- In₂GaNpCl₆ (R3, #146): r2SCAN+rVV10 shifted to the HSE06 gap n_∞ 2.00, ε_∞ 4.01, optical constant n at 589 nm 2.07, birefringence Δn at long wavelengths 0.046, birefringence Δn at 589 nm 0.069, Abbe number 19
- BaCu2Au3 (P6/mmm): r2SCAN interband ε_2 at 3 eV 7.6, interband ε_2 at 5 eV 4.2